Q: What does GGA-PBEsol give for Ba3SrCa2F6 [C2/m]?
A: The formation energy is -2.90 eV per atom.

Q: What does WC give for NaBiSeTe [R3m]?
A: The formation energy is -0.62 eV per atom.

Task: estimate the HSE result for BaSrCo3O5 [Amm2] (remark: doubtful: the cell isn't fully relaxed).
Answer: formation energy -1.79 eV per atom

Task: estimate the PET-MAD-S 1.6 (machine-learned potential) result for Li3Rh6SiGe2 [Immm].
Answer: formation energy -0.74 eV per atom

Task: estimate the HSE06+D3(BJ) result for BaSrTeBr2 [P2/m].
Answer: formation energy -2.35 eV per atom

Q: What does r²SCAN give for CdHg2Zn2S5 [R3m]?
A: The formation energy is -0.62 eV per atom.

Task: estimate the r2SCAN+D3(BJ)-ATM result for Fr2AgBiCl6 [Fm-3m].
Answer: formation energy -1.62 eV per atom

Task: estimate the PET-OMat-S (machine-learned potential) result for Ir3Ni2 [C2/m].
Answer: formation energy -0.02 eV per atom

Q: What does GGA-PBEsol give for Na2BaSiTe4 [I-42m]?
A: The formation energy is -0.83 eV per atom.

Task: estimate the AM05 result for InGa3Sb4 [Cm] (remark: doubtful: it includes the strain energy of another functional's geometry).
Answer: formation energy -0.12 eV per atom

Q: What does SOGGA give for Sn5PbS2Se4 [C2/m]?
A: The formation energy is -0.46 eV per atom.

Q: What does PBEsol+D3(BJ) give for RbCdSb [P63/mmc]?
A: The formation energy is -0.33 eV per atom.

Task: estimate the GGA-PBEsol result for Ti3Mo2Rh [P4/mmm].
Answer: formation energy -0.36 eV per atom

Q: What does GGA-PBEsol give for SrNiSO6 [P312]?
A: The formation energy is -1.56 eV per atom.

Q: What does LDA give for HgAlSCl [P3m1]?
A: The formation energy is -0.96 eV per atom.

Q: What does r2SCAN-L give for MgHf2C [P63/mmc]?
A: The formation energy is -0.54 eV per atom.

Q: What does GGA-PBEsol give for Ge3SnTe4 [R-3m]?
A: The formation energy is -0.14 eV per atom.

Task: estimate the WC result for Mg2CdTe2Se [Cmc21].
Answer: formation energy -0.76 eV per atom

Q: What does rev-vdW-DF2 give for Ba2Ag5BiSe5S [Cm] (remark: doubtful: it includes the strain energy of another functional's geometry)?
A: The formation energy is -0.73 eV per atom.

Q: What does SevenNet-l3i5 (machine-learned potential) give for Mo2Si [I4/mcm]?
A: The formation energy is -0.38 eV per atom.

Task: estimate the GGA-PBEsol result for InGaAl2N4 [Amm2].
Answer: formation energy -0.81 eV per atom

Q: What does r²SCAN give for SnB2ZrS3O3 [P1]?
A: The formation energy is -1.74 eV per atom.

Q: What does revTPSS give for HfOsCoGa [F-43m]?
A: The formation energy is -0.44 eV per atom.

Q: What does r2SCAN+rVV10 give for W2STeSe2 [Cm]?
A: The formation energy is -0.54 eV per atom.

Q: What does LDA give for YScGa2 [Amm2]?
A: The formation energy is -0.68 eV per atom.

Q: What does GGA-PBEsol give for SrLaAg2Ga2 [P-3m1]?
A: The formation energy is -0.42 eV per atom.

Task: estimate the r²SCAN result for AgInSnTe2Se2 [P1].
Answer: formation energy -0.39 eV per atom

Task: estimate the SCAN result for MoVS4 [P-6m2] (remark: doubtful: it includes the strain energy of another functional's geometry).
Answer: formation energy -1.00 eV per atom

Q: What does HSE give for Hf4Mo [I4/m]?
A: The formation energy is 0.01 eV per atom.

Task: estimate the SG4 result for Nb4ZnC2S [P-6m2].
Answer: formation energy -0.70 eV per atom

Q: What does LDA give for MgFeNi2C [P4/mmm] (remark: doubtful: it includes the strain energy of another functional's geometry)?
A: The formation energy is -0.17 eV per atom.

Q: What does BEEF-vdW give for LuSc2InN [P4/mmm]?
A: The formation energy is -1.02 eV per atom.